Simulation summary

PET-OMat-S+D3(BJ) (machine-learned potential) predicts that ordered Al0.75In0.25Br3 in C2, monoclinic has a polycrystalline shear modulus in the Voigt-Reuss-Hill approximation of 9.58 GPa, a Hill-averaged Young's modulus of 24.22 GPa, a Γ-point frequency of the computational cell's topmost phonon branch of 350.2 cm^-1, an alloy formation enthalpy from the C2/m parent compounds InBr3 and AlBr3 of 4.793 meV/atom and a Poisson's ratio ν_H in the Hill approximation of 0.264.
HSEsol gives IrMo3 in Pm-3n, cubic a N(E) within ~0.4 eV of E_F of 0.867 states/eV per atom.
r²SCAN gives a slab model of the (100) surface of BiCdBaF (about 9 Å thick, orientation given in the ordered crystal's axes, with phosphorus in place of the outermost bismuth) an E_vac − E_CBM of 1.73 eV.
PET-OMat-S (machine-learned potential) gives a Rh4Ru(10-11) slab in R-3m, rhombohedral (4.6 Å thick film) a surface energy of 2.39 J m⁻².
LDA predicts that Ga at the Cu position (Ga_Cu) in delafossite CuYO2 in R-3m, rhombohedral (substitution level 1/13) (remark: doubtful: it includes the strain energy of another functional's geometry) has a substitution energy E_sub of -0.18 eV.
r2SCAN+SOC gives Zn substituting for In in Pt4In in C2/c (1 in 6) a N(E) within ~0.4 eV of E_F of 0.616 states/eV per atom.
PBEsol+DMFT predicts that Cu at the Co position (Cu_Co) in CoLi2GeS4 in Pc, monoclinic (substitution level 1/4) has a largest paramagnetic-state d-shell local moment at long times of 2.765 μ_B and a largest instantaneous d-electron local moment of 2.817 μ_B.
MACE-MPA-0 (machine-learned potential) gives ordered Ba3Sn0.5Ge0.5O in Fm-3m, cubic a Debye temperature Θ_D from the average sound velocity of 216.6 K.
In experiments on undoped SiO2 (amorphous, fused silica), the band gap is 9.0 eV (298 K). HSE06 gives Ga at the Si position (Ga_Si) in SiO2 in Pnnm, orthorhombic (substitution level 1/16) a calculated maximum gap around the Fermi energy of 5.010 eV, a calculated E_gap (HOMO-LUMO) of 2.059 eV, a total magnetization of the cell of 1 μ_B and a maximum local spin moment of 0.428 μ_B.
BEEF-vdW gives a free-standing 2D crystal of Sn3NbS8 in C2/m, monoclinic (2-layer-thick film) (remark: doubtful: the cells may differ in a second way, such as a distortion that only some of them made, so their differences needn't come from the stated change) a N(E) within ~0.2 eV of E_F of 0.189 states/eV per atom.
PBEsol gives Y2ScZn in P4mm a N(E) within ~0.2 eV of E_F of 1.237 states/eV per atom, a mean magnitude of the group velocity on the Fermi surface of 2.196 10⁵ m/s, a polycrystalline shear modulus in the Voigt-Reuss-Hill approximation of 30.06 GPa, a Hill-averaged Young's modulus of 75.79 GPa, a C11 of 89.19 GPa and a C12 of 30.61 GPa.
N12-SX predicts that a free-standing 2D crystal of Si2Te has a calculated maximum gap around the Fermi energy of 0.402 eV and a calculated E_gap (HOMO-LUMO) of 0.402 eV.
PBEsol gives the (001) surface of V2NiSi2 in C2/m (22.8 Å film) a N(E) within ~0.2 eV of E_F of 0.683 states/eV per atom.
r²SCAN gives ZnLa3N in R-3c, rhombohedral a N(E) within ~0.4 eV of E_F of 0.586 states/eV per atom.
HSEsol gives an Al2InP2As(010) slab in Cm, monoclinic (8.0 Å thick film) an E_vac − E_VBM of 6.02 eV.
r²SCAN gives SnRuSc2 in P4/mmm, tetragonal a formation enthalpy of -0.67 eV atom⁻¹.
HSE06 gives a neutral Ni-on-N antisite in La2NiN2 in I4/mmm (25-atom cell) a N(E) within ~0.4 eV of E_F of 0.127 states/eV per atom.
r²SCAN predicts that an AlSc2Y2N5(100) slab in C2/m, monoclinic (18.8 Å thick film) has an E_vac − E_VBM of 2.75 eV.
r²SCAN predicts that CuTi6Te2 in P-62m, hexagonal has a density ρ of 6.351 g/cm3, an average nearest-neighbor distance ⟨d_NN⟩ of 2.659 Å, a lattice parameter a of 7.110 Å, a c-axis length of 3.619 Å and an average distance between Ti and its 11 nearest neighbours of 2.930 Å.
BEEF-vdW gives the (11-20) surface of SrCaAu2Zn2 in P-3m1 (6.8 Å film) (remark: doubtful) a N(E) within ~0.2 eV of E_F of 0.625 states/eV per atom.
HISS+SOC gives a slab model of the (110) surface of MgSbSe2Br (≈11-Å-thick layer, indices in the ordered crystal's lattice basis) a calculated E_gap of 2.46 eV.
WC predicts that F at the N position (F_N) in ZrHfN in P3m1, trigonal (substitution level 1/9) has a N(E) within ~0.4 eV of E_F of 0.706 states/eV per atom.
PBEsol predicts that a NiPtFe2(10-10) slab in R-3m, rhombohedral (5.3 Å thick film) has a net magnetization of 1.71 μB per atom.
r²SCAN predicts that a δ-Al3Pd2(10-10) slab (7.3 Å thick film) has a vacuum work function of 4.56 eV.
r²SCAN gives the (101) surface of NiAlNO in P4/nmm (15.6 Å film) a vacuum work function of 4.14 eV.
PBEsol gives a free-standing 2D crystal of ZrS3 in P2_1/m, monoclinic (2-layer-thick film) an E_vac − E_VBM of 5.89 eV.
HISS gives a free-standing 2D crystal of Bi2Cu2O2SSe in P4mm, tetragonal (3-layer-thick film) (remark: doubtful) a vacuum work function of 6.89 eV.
r²SCAN gives Al2In3PN3As in Pm, monoclinic a formation enthalpy of -0.34 eV atom⁻¹.
vdW-DF2 gives a neutral Au vacancy in LaAuBi in P63/mmc (36-atom cell, from the pure elements) (remark: doubtful: it includes the strain energy of another functional's geometry) a formation energy E_f of 0.13 eV.
r²SCAN gives ordered Cs0.5Rb1.5AgP0.5As0.5 in Pm, monoclinic a calculated E_gap of 1.33 eV.
PBEsol0 predicts that a neutral B-site vacancy (V_B) in Mg3BN3 in P4/mmm, tetragonal (56 atoms per supercell) (remark: doubtful) has a calculated maximum gap around the Fermi energy of 0.926 eV.
r2SCAN+rVV10 gives a free-standing 2D crystal of ordered In0.5Ga0.5Se0.5Te0.5 in P6_3mc, hexagonal (3-layer-thick film) (remark: doubtful) an E_vac − E_CBM of 4.92 eV.